{"compound": "CaAuAl", "space_group": "P-62m", "method": "PET-OMAD-S (machine-learned potential)", "ΔH_f [eV atom⁻¹]": -0.66}
{"compound": "Cu4Pt4Au intermetallic", "space_group": "Imm2, no. 44", "method": "EAM (force field)", "mean atomic volume [Å³ per atom]": 13.4}
{"compound": "B1 lead monosulfide", "system": "W(Pb) center, 1 out of 16", "method": "SevenNet-0 (machine-learned potential)", "substitution energy E_sub [eV]": 1.87}
{"compound": "potassium barium vanadium fluoride (KBaVF6)", "space_group": "P3m1, no. 156", "system": "Vac(F)^× center (site 1 of 2), vs. pure elements, 27 atoms/cell", "method": "PBEsol", "energy of formation [eV]": 5.21}
{"compound": "MgCo3Al2", "space_group": "P4/mmm", "method": "PET-OMat-S (machine-learned potential)", "lowest ω_opt(Γ) (< 0 if imaginary) [1/cm]": 149.4}
{"compound": "Mg2RuGa3 intermetallic", "space_group": "R-3m, no. 166", "system": "Ga(Ru)^× center, vs. pure elements, 24 atoms/cell", "method": "TPSS", "remark": "doubtful: it includes the strain energy of another functional's geometry", "energy of formation [eV]": 1.91}
{"compound": "KNaMg2Bi2 intermetallic", "space_group": "P4mm, no. 99", "method": "PBEsol", "compression modulus [GPa]": 23}
{"compound": "ZrV2O7 (zirconium pyrovanadate)", "space_group": "Pa-3, no. 205", "system": "W(Zr) center, 1 out of 4", "method": "LDA", "remark": "doubtful", "total spin moment m_s of the cell [Bohr magnetons]": 0.498, "largest local spin magnetic moment μ_spin [Bohr magnetons]": 0.145}
{"compound": "calcium lanthanum telluride (CaLa3Te4)", "space_group": "Cmmm, no. 65", "system": "Ca(i)^× center, 32-atom simulation cell", "method": "r²SCAN", "maximum atomic displacement in the host lattice [Å]": 0.432}
{"compound": "tungsten aluminum oxide (WAlO4)", "space_group": "P2_1/c, no. 14", "system": "(010) face, film thickness 6.8 Å", "method": "r²SCAN", "surface energy γ [J m-2]": 1.17}
{"compound": "delafossite copper indium oxide", "space_group": "R-3m, no. 166", "system": "Ti(Cu) center, 1 out of 7", "method": "PBEsol+DMFT", "largest long-lived d-shell local moment in the paramagnetic state [Bohr magnetons]": 1.120, "max. d-shell μ_inst [Bohr magnetons]": 1.484}
{"compound": "HfCoAl2 intermetallic", "space_group": "P4/mmm, no. 123", "system": "Ti(Hf) center, 1 out of 8", "method": "r²SCAN", "remark": "doubtful", "total spin moment m_s of the cell [Bohr magnetons]": 7.015}